DFT results

Within MACE-MPA-0 (machine-learned potential), the ordered Mg0.25Cd0.75Se0.75Te0.25(11-20) surface (P3m1, #156) (slab thickness = 6.5 Å) is found to have a surface energy of 0.26 J/m².
the AuAg3In(11-20) surface (R3m, #160) (slab thickness = 7.4 Å) was studied in PBEsol, where its surface energy equals 0.86 J/m².
Within HISS, the Fe3Al2B2(110) surface (Cmmm, #65) (slab thickness = 11.4 Å) (remark: doubtful: it includes the strain energy of another functional's geometry) is found to have a surface energy of 2.05 J/m².
Within optB88-vdW, the (10-10) surface of Hf2AlB6 (P6/mmm) (13.9 Å film) (remark: doubtful: it includes the strain energy of another functional's geometry) is found to have a surface energy of 3.38 J/m².
The (101) surface of Mo4Rh5Zn (P4/mmm) (5.4 Å film) was studied in PBEsol, where its surface energy equals 2.94 J/m².
the BaAu4As2(100) surface (C2/m, #12) (slab thickness = 12.0 Å) was studied in PET-OMat-S (machine-learned potential), where its surface energy equals 0.47 J/m².
Within PBEsol, the Ni2SeTe2(010) surface (P-1, #2) (slab thickness = 10.6 Å) is found to have a surface energy of 0.78 J/m².
Within rev-vdW-DF2, the (100) surface of Nb5GaSn2 (C2/c) (10.6 Å film) (remark: doubtful: it includes the strain energy of another functional's geometry) is found to have a surface energy of 1.98 J/m².
the Zr2PdSi2(100) surface (Immm, #71) (slab thickness = 7.6 Å) was studied in r²SCAN+SOC (remark: doubtful: it includes the strain energy of another functional's geometry), where its surface energy equals 2.23 J/m².
Within HISS, the NaMg2AlS4(100) surface (I-42m, #121) (slab thickness = 15.0 Å) (remark: doubtful: it includes the strain energy of another functional's geometry) is found to have a surface energy of 0.81 J/m².
Within HSE12+SOC, the BiSO3F(010) surface (P21/m, #11) (slab thickness = 14.2 Å) (remark: doubtful: it includes the strain energy of another functional's geometry) is found to have a surface energy of 0.22 J/m².
Within HSE06, the half-Heusler LiGaSi(110) surface (slab thickness = 10.3 Å) (remark: doubtful: it includes the strain energy of another functional's geometry) is found to have a surface energy of 1.08 J/m².
Within HSE06, the Zr4RhGa(100) surface (I422, #97) (slab thickness = 16.6 Å) (remark: doubtful: it includes the strain energy of another functional's geometry) is found to have a surface energy of 1.90 J/m².
Within rev-vdW-DF2, the Cd3Zn3S4Se2(100) surface (C2, #5) (slab thickness = 18.1 Å) (remark: doubtful: it includes the strain energy of another functional's geometry) is found to have a surface energy of 0.47 J/m².
Within HSE06, the (11-20) surface of Hf3ZrC2N2 (R3m) (6.5 Å film) (remark: doubtful: it includes the strain energy of another functional's geometry) is found to have a surface energy of 3.42 J/m².
Within HSE06, the YScAg4(100) surface (Cmmm, #65) (slab thickness = 7.6 Å) (remark: doubtful: it includes the strain energy of another functional's geometry) is found to have a surface energy of 1.08 J/m².
The (11-20) surface of MgHgZn2Te4 (P3m1) (4.4 Å film) was studied in HSE06, where its surface energy equals 0.17 J/m².
the Ba4PbAt4(001) surface (C2/m, #12) (slab thickness = 10.6 Å) was studied in PET-MAD-S 1.6 (machine-learned potential), where its surface energy equals 0.08 J/m².
Within HSE06, the Zr4CrZn3(110) surface (P4/mmm, #123) (slab thickness = 9.3 Å) (remark: doubtful: it includes the strain energy of another functional's geometry) is found to have a surface energy of 1.44 J/m².
the Nb2Mo3Si10(010) surface (Fmmm, #69) (slab thickness = 8.0 Å) was studied in r²SCAN+SOC, where its surface energy equals 2.12 J/m².
the La3AuZn2(110) surface (P4/mmm, #123) (slab thickness = 10.5 Å) was studied in PET-OMAD-S (machine-learned potential), where its surface energy equals 0.72 J/m².
Within r2SCAN, the PtPd3Au2(101) surface (P4/mmm, #123) (slab thickness = 13.6 Å) is found to have a surface energy of 1.55 J/m².
Within HSE06, the CaSb(10-10) surface (P63/mmc, #194) (slab thickness = 12.3 Å) (remark: doubtful: the cells may differ in a second way, such as a distortion that only some of them made, so their differences needn't come from the stated change) is found to have a surface energy of 0.48 J/m².
Within vdW-DF-C09, the Cu3Si2(10-11) surface (R-3m, #166) (slab thickness = 6.9 Å) (remark: doubtful: it includes the strain energy of another functional's geometry) is found to have a surface energy of 1.75 J/m².